Computed values

Ni$_{4}$RhGa$_{5}$ (space group No. 123); DFT (r2SCAN); mean interband ε2 from 800 to 2500 nm 18
CaY$_{2}$HfAs$_{4}$ (space group No. 10); DFT (r2SCAN); colour CIELAB (L*) 69; colour CIELAB (a*) -2; colour CIELAB (b*) 3; colour CIELAB (C*) 3
Pd$_{2}$NiGa (space group No. 69); DFT (r2SCAN); electrons per atom (filled shells, Ga 4p) 2.2; band centre from the Fermi level (filled shells, Ga 4p) -4.03 eV
Hf$_{2}$ZrTi$_{3}$N$_{6}$ (space group No. 12); DFT (r2SCAN); formation energy -1.89 eV per atom